Computed values

[AM05] Hf1 Si1 W1 in #62, As atom occupying a Si lattice site, on 1 of 8 sublattice sites: mean density of states in a window of roughly ±0.4 eV centred on EF = 0.439 states/eV per atom
[r²SCAN] Cu1 Ru3 Ta2 Ti2 in #160: mean density of states in a window of roughly ±0.4 eV centred on EF = 0.635 states/eV per atom
[GGA-PBEsol] Lu2 Pd6 Sc3 Y1 in #71: mean density of states in a window of roughly ±0.4 eV centred on EF = 0.661 states/eV per atom
[HSE] Ge4 La2 Pd3 Ti1 in #21, Cd atom occupying a Pd lattice site (5-fold site), on 1 of 9 sublattice sites: mean density of states in a window of roughly ±0.4 eV centred on EF = 0.311 states/eV per atom
[rev-vdW-DF2] Ni1 Si1 Zr1 in #44, Hf atom occupying a Zr lattice site (site 1 of 2), on 1 of 8 sublattice sites: mean density of states in a window of roughly ±0.4 eV centred on EF = 0.582 states/eV per atom
[r2SCAN-L] C2 Nb2 V1 in #127: mean density of states in a window of roughly ±0.4 eV centred on EF = 0.478 states/eV per atom, E_mix (ref. Nb3C2 and V3C2, both P4/mbm) = -60.20 meV atom⁻¹
[HSE] Ge1 La2 Ni2 Si1 in #187, neutral Ge monovacancy, periodic cell with 24 atoms: mean density of states in a window of roughly ±0.4 eV centred on EF = 0.580 states/eV per atom
[HSE] Ga1 Hf1 Rh2 in #139, neutral Hf monovacancy, periodic cell with 32 atoms: mean density of states in a window of roughly ±0.4 eV centred on EF = 0.287 states/eV per atom
[LDA+SOC] Al1 Sc2 Si2 in #127, Cd atom occupying an Al lattice site, on 1 of 6 sublattice sites: mean density of states in a window of roughly ±0.4 eV centred on EF = 0.357 states/eV per atom
[HSE] P1 Se2 Sr4 in #63: mean density of states in a window of roughly ±0.4 eV centred on EF = 0.377 states/eV per atom
[vdW-DF-cx] Ca2 Ir1 La1 Sr1 in #10, Rh atom occupying an Ir lattice site, on 1 of 6 sublattice sites: mean density of states in a window of roughly ±0.4 eV centred on EF = 0.703 states/eV per atom
[GGA-PBEsol] Ga2 Hf6 Zn1 in #189, neutral Zn-on-Ga antisite, periodic cell with 27 atoms: mean density of states in a window of roughly ±0.4 eV centred on EF = 0.951 states/eV per atom
[MS1] Ag1 Al2 Fe1 Rh4 in #123: mean density of states in a window of roughly ±0.4 eV centred on EF = 0.493 states/eV per atom, degree of spin polarisation around EF = -5.93 %, maximum site-projected spin moment = 3.333 μB
[HSE12s] Sb3 Sn4 Te1 in #65, neutral Sb monovacancy (site 1 of 2), periodic cell with 32 atoms: mean density of states in a window of roughly ±0.4 eV centred on EF = 0.418 states/eV per atom
[WC] Cr5 Mn1 Si2 in #115, neutral Cr-on-Si antisite, periodic cell with 32 atoms: mean density of states in a window of roughly ±0.4 eV centred on EF = 0.836 states/eV per atom
[vdW-DF-cx] Rh1 Ti2 in #139: mean density of states in a window of roughly ±0.4 eV centred on EF = 0.643 states/eV per atom